Crystal, System, Theory, Remark, Quadrupole coupling C_Q of ⁷¹Ga [MHz], Field-gradient asymmetry η
low-density a-InGaZnO4 (ρ = 5.53 g/cm³), "Ga atom (bonded to 4 O; 3.09 Å from the defect) at an O vacancy holding two H (charge 0; as two H on metals; the missing O was bonded to 3 In and 1 Ga; nearest metals Ga at 1.9 Å, In at 2.3 Å, In at 2.4 Å, In at 2.8 Å and In at 3.6 Å)", r²SCAN, such values missed their lab check; a learned potential made the glass; includes a lasting rearrangement of the glass, 24.9, 0.12
Ga2O3 in the amorphous phase, "Ga atom (bonded to 5 O; 3.51 Å from the defect) at an O vacancy (charge +2; the missing O was bonded to 3 Ga; nearest metals Ga at 2.4 Å, Ga at 2.5 Å, Ga at 2.6 Å, Ga at 3.5 Å and Ga at 3.5 Å)", r²SCAN, such values missed their lab check; a learned potential made the glass; includes a lasting rearrangement of the glass, 15.7, 0.42
amorphous 1:3:2 indium-gallium-zinc oxide, "Ga atom (bonded to 5 O; to 4 O without the defect; 3.78 Å from the defect) at interstitial H (charge -1; as H on metal; nearest metals Zn at 1.7 Å, Zn at 1.7 Å, Zn at 2.4 Å, Zn at 3.1 Å and In at 3.1 Å)", r²SCAN, such values missed their lab check; a learned potential made the glass; usually not the lowest form at this charge, 9.6, 0.89